crystal & method & remark & result \\
\hline
the reaction Ti(N(CH3)2)2Cl2* + SiCl3* → Ti(N(CH3)2)2Cl* + SiCl4* on Si-terminated C54-TiSi2(111) & rev-vdW-DF2 & further bonds break past the saddle & d$_{TS}$(Ti-Cl), breaking bond 2.98 angstrom; forming Cl-Si bond distance at the TS 2.26 angstrom; TS imaginary mode frequency with a frozen slab (absolute value) 27 1/cm; net charge on the adsorbate at the saddle point (Bader partitioning) -1.09 e; ZPE(TS) − ZPE(reactant state) -0.07 eV \\
TiH(NH$_{2}$)Cl* dissociation to TiH(NH$_{2}$)* + Cl* on the TiN(100) surface exposing both N and Ti & rev-vdW-DF2 & - & d$_{TS}$(Ti-Cl), breaking bond 3.53 angstrom; TS imaginary mode frequency with a frozen slab (absolute value) 76 1/cm; net charge on the adsorbate at the saddle point (Bader partitioning) -0.62 e; ZPE(TS) − ZPE(reactant state) -0.02 eV \\
elementary step AlH(CH$_{3}$)$_{2}$* + TiCl$_{4}$* → AlH(CH$_{3}$)$_{2}$Cl* + TiCl$_{3}$* on Al-terminated Al$_{3}$Ti(110) & rev-vdW-DF2 & the program warned about an electronic state & d$_{TS}$(Ti-Cl), breaking bond 3.65 angstrom; forming Al-Cl bond distance at the TS 2.98 angstrom; TS imaginary mode frequency with a frozen slab (absolute value) 55 1/cm; net charge on the adsorbate at the saddle point (Bader partitioning) -2.23 e; ZPE(TS) − ZPE(reactant state) -0.03 eV \\
reaction Ti(N(CH3)2)2Cl2* + H* → Ti(N(CH3)2)2Cl* + HCl* on Al-terminated γ-TiAl(110) & rev-vdW-DF2 & - & d$_{TS}$(Ti-Cl), breaking bond 3.05 angstrom; forming Cl-H bond distance at the TS 1.37 angstrom; TS imaginary mode frequency with a frozen slab (absolute value) 66 1/cm; net charge on the adsorbate at the saddle point (Bader partitioning) -1.25 e; ZPE(TS) − ZPE(reactant state) -0.05 eV \\